Crystal  Space group  System  Functional  Result
CaMg2Cu4  -  thin (100)-oriented layer, with a thickness of about 13 Å, orientation given in the ordered crystal's own axes  MS-B86bl  N(E) within ~0.2 eV of EF 0.422 states/eV per atom
NbCrP(10-10) surface  P-62m  5.5 Å thick  HSE06  N(E) within ~0.2 eV of EF 0.359 states/eV per atom; spin polarisation near the Fermi level 8.42 %; maximum atom-resolved spin moment 2.946 μ_B